We ran DFT (r2SCAN) on SbP2O6F (C2/c) and found that its mean atoms-in-molecules (AIM) basin volume for Sb is 19.5 Å^3, its mean atoms-in-molecules (AIM) basin volume for P is 2.9 Å^3, its mean atoms-in-molecules (AIM) basin volume for O is 16.6 Å^3 and its mean atoms-in-molecules (AIM) basin volume for F is 16.5 Å^3.

We ran DFT (r2SCAN) on La2MgSn2 (#127) and found that its Mg NQCC (absolute value) is 0.200 MHz, its highest pure quadrupole resonance frequency of magnesium is 0.060 MHz, its EFG Vzz (Sn) is -15.8 ×10²¹ V/m² and its EFG asymmetry (Sn) is 0.90.

When Ca2RuAgN (#123) is calculated with DFT (r2SCAN), the ρλ product along the least favorable axis is 38.5 ×10⁻¹⁶ Ω m².

When EuFe4Cm3O12 (Pm) is calculated with r2SCAN+U, the distance between the nearest iron and oxygen atoms is 2.00 Å, the distance between the nearest europium and oxygen atoms is 2.29 Å and the shortest Cm–O bond length is 2.32 Å.

When Ca2Rh4GaAs3 (P-4m2) is calculated with DFT (r2SCAN), the cell volume per atom is 18 Å³ per atom.

We ran r2SCAN+rVV10 on BaCuSnP (P4/nmm) and found that its width of the hyperbolic region is 0.76 eV and its mean ε2 over 800–2500 nm (interband only, no Drude term) is 8.0.

We ran r2SCAN + SOC on FrLaNb2O7 (#123) and found that its Eg (r2SCAN+SOC) is 2.07 eV.

When VMoC (P3m1) is calculated with DFT (r2SCAN) (remark: metallic, and in good metals electrons carry most of the heat), the Pugh ratio (K/G) is 1.70, the speed of longitudinal sound waves is 7.83 km/s, the S-wave velocity VS is 4.50 km/s, the average sound velocity is 4.99 km/s, the ΘD is 656 K and the minimum lattice thermal conductivity is 1.8 W m⁻¹ K⁻¹.

We ran DFT (r2SCAN) on Mn5Sb (#65) and found that its mean atoms-in-molecules (AIM) basin volume for Mn is 14.1 Å^3 and its mean atoms-in-molecules (AIM) basin volume for Sb is 24.0 Å^3.

We ran DFT (r2SCAN) on CoNiRh4 (C2/m) and found that its ΔHf is 0.0 eV atom⁻¹.

We ran DFT (r2SCAN) on La8RuCu2 (#12) and found that its electronic DOS at the Fermi energy is 0.98 per eV per atom.

We ran r2SCAN+rVV10 on RbThS2F (#11) and found that its number of electrons in occupied 4p states per Rb atom is 6.0, its VBM-referenced center of mass of the occupied Rb 4p partial DOS is -9.19 eV, its number of electrons in occupied 6d states per Th atom is 2.0, its VBM-referenced center of mass of the occupied Th 6d partial DOS is -2.86 eV, its number of electrons in occupied 5f states per Th atom is 0.6 and its VBM-referenced center of mass of the occupied Th 5f partial DOS is -1.17 eV.

When In2HfI6 (R-3) is calculated with hybrid DFT (HSE06), the theoretical bandgap energy is 2.5 eV.

When Y2ZnPdO6 (#14) is calculated with r2SCAN + SOC, the magnitude of the valence-band spin splitting is 0.00 meV, the VB spin-splitting coefficient α is 0.00 eV Å, the SOC-induced conduction-band spin splitting is 0.00 meV and the spin-splitting coefficient αCB is 0.00 eV Å.

We ran DFT (r2SCAN) on Cs2PtF6 (#164) and found that its theoretical lowest direct bandgap including spin-orbit interaction is 3.04 eV.

We ran hybrid DFT (HSE06) on Mg7(HPO4)4(PO4)2 (#2) and found that its theoretical bandgap energy is 7.2 eV.

When Mg2Rh3Bi (#164) is calculated with DFT (r2SCAN), the imaginary dielectric function ε2 (interband only) at 3 eV is 11 and the imaginary dielectric function ε2 (interband only) at 5 eV is 9.0.

When LiZrP (#139) is calculated with DFT (r2SCAN), the lightness in the CIE L*a*b* color space is 73, the a* value is 0.00, the b* is 7 and the CIE 1976 a,b chroma is 7.

When Ca2HfSe4 (#55) is calculated with r2SCAN+rVV10, the electron effective mass along [001] is 0.23 m0, the electron effective mass along a is 1.4 m0 and the effective electron mass in the b direction is 4.3 m0.

We ran DFT (r2SCAN) on ZrTiCuGa (F-43m) and found that its ħω_p is 1.59 eV, its rms Fermi velocity ⟨v_F²⟩^(1/2) is 2.03 ×10⁵ m/s and its λ × ρ0 is 43.7 ×10⁻¹⁶ Ω m².

When K2Pd(OH)6 (#148) is calculated with DFT (r2SCAN), the electron effective mass for density of states calculations is 2.5 m0, the Nc at 300 K is 1e+20 cm^-3, the ΔE to next CB is 0.66 eV, the mh is 6.2 m0, the hole density-of-states effective mass is 15 m0 and the VB effective density of states at 300 K is 1.5e+21 cm^-3.

When Sc10B2Cl15 (#2) is calculated with DFT (r2SCAN), the ρλ product along the least favorable axis is 171 ×10⁻¹⁶ Ω m².

We ran DFT (r2SCAN) on BaYZn2Ge2 (#194) and found that its unscreened plasma energy of the conduction electrons is 2.87 eV, its minimum principal-axis bare plasma energy ħω_p,min is 1.59 eV, its energy of the lowest-lying plasmon is 0.80 eV, its width of the transparency window above the plasmon is 0.00 eV, its localized surface plasmon resonance quality factor −ε1/ε2 at 633 nm is 0.01 and its total solar absorptance of an opaque surface is 53 %.

We ran DFT (r2SCAN) on Cu2SnGeAs4 (#82) and found that its ρλ product along the least favorable axis is 17.8 ×10⁻¹⁶ Ω m².

When CaAl2Si6O16 (P1) is calculated with r2SCAN shifted to the HSE06 gap, the n (λ = 589 nm, E at 24° to a) is 1.50, the refractive index at 589 nm nearly normal to the ac plane is 1.52 and the index of refraction at 589 nm for light polarized 25° from the c-axis is 1.52.

When La3Pt3Al8 (C2/m) is calculated with DFT (r2SCAN), the La 5d PDOS at EF (states/eV/La atom) is 0.68, the La 4f PDOS at EF (states/eV/La atom) is 0.086, the Pt 5d PDOS at EF (states/eV/Pt atom) is 0.20 and the Al 3p PDOS at EF (states/eV/Al atom) is 0.32.

We ran DFT (r2SCAN) on SrPtGa3 (#63) and found that its electronic DOS at the Fermi energy is 0.26 per eV per atom.

We ran DFT (r2SCAN) on Pt3Sn2Ge2 (#12) and found that its distance between the nearest platinum and germanium atoms is 2.45 Å and its distance between the nearest platinum and tin atoms is 2.69 Å.

When CsAgSrBr4 (#11) is calculated with r2SCAN+rVV10, the number of electrons in occupied 5p states per Cs atom is 6.0, the VBM-referenced center of mass of the occupied Cs 5p partial DOS is -7.44 eV, the number of electrons in occupied 4d states per Ag atom is 9.9, the VBM-referenced center of mass of the occupied Ag 4d partial DOS is -2.28 eV, the number of electrons in occupied 4p states per Br atom is 5.7 and the VBM-referenced center of mass of the occupied Br 4p partial DOS is -1.95 eV.

When Zr2NiPdCu2Ga2 (#115) is calculated with DFT (r2SCAN), the C_abs/V of a small sphere in water (400–700 nm) is 13 μm²/μm³ and the C_abs/V of a small sphere in water (700–1350 nm) is 5.4 μm²/μm³.

We ran DFT (r2SCAN) on fcc NbH2 and found that its mean Bader charge on niobium atoms is 1.34 e and its mean Bader charge on hydrogen atoms is -0.67 e.

We ran DFT (r2SCAN) on Sc5P4O (#79) and found that its mean atoms-in-molecules (AIM) basin volume for Sc is 10.5 Å^3, its mean atoms-in-molecules (AIM) basin volume for P is 26.6 Å^3 and its mean atoms-in-molecules (AIM) basin volume for O is 16.1 Å^3.